Computed values

When ScCuO2 (phase not stated) is measured, the optical gap is 3.3 eV.
Task: estimate the HSE06 result for ScCuO2 [#13].
Answer: calculated band gap 2.91 eV

Task: estimate the r2SCAN+rVV10 result for YLi3Br4Cl2 [#5].
Answer: energy of formation -2.04 eV/atom

Task: estimate the HSE06 with spin-orbit coupling result for SrLa2Pb2As4 [P-3m1].
Answer: inversion energy by HSE06 (negative if inverted) -0.12 eV

Task: estimate the anisotropic Eliashberg theory in PBEsol result for Be2Rh3La [#191].
Answer: superconducting temperature by anisotropic Eliashberg theory 0.4 K

Q: What does r2SCAN give for Nb2C [#164]?
A: The net moment is 0.00 μB/atom.

Q: What does PBEsol, harmonic give for Be3Pt2Mg3 [#166] (element: Pt)?
A: The lowest optical phonon at Γ (negative if imaginary) by PBEsol is 73 cm⁻¹, the highest phonon at Γ without the LO shift by PBEsol is 679 cm⁻¹, the lowest phonon among the waves that double the cell (negative if imaginary) by PBEsol is 15 cm⁻¹, the most imaginary phonon (negative, or 0 if there is none) by PBEsol is 0 cm⁻¹, the top of the phonon spectrum by PBEsol is 679 cm⁻¹ and the mean phonon frequency by PBEsol is 261 cm⁻¹.

In experiments on MoP (P-6m2), the density is 7.34 g/cm³.
Q: What does r2SCAN give for MoP [#187]?
A: The density is 7.31 g/cm³, the energy above competing phases is -132 meV/atom, the cohesive energy is 5.22 eV/atom and the states at Fermi level is 0.37 per eV per atom.

Q: What does r2SCAN give for Tl4Na [#164]?
A: The volume is 29.4 Å³/atom.

Q: What does r2SCAN give for albite (AlNaSi3O8)?
A: The electronic permittivity is 2.35, the lowest optical vibration is 63 cm⁻¹, the highest vibration at Γ, with the longitudinal shift is 1227 cm⁻¹ and the polar coupling factor 1/ε∞ − 1/ε0 is 0.249.

Task: estimate the r2SCAN result for PdMg2H2 [#139].
Answer: volume 11.8 Å³/atom

Task: estimate the r2SCAN+rVV10 result for PtBaH4 [#14].
Answer: net moment 0.00 μB/atom

Q: What does r2SCAN+rVV10 give for SnTl2Sb2S6 [#147]?
A: The lowest optical vibration at Γ is 32 cm⁻¹, the highest vibration at Γ, with the longitudinal shift is 364 cm⁻¹ and the mean frequency of the polar vibrations is 59 cm⁻¹.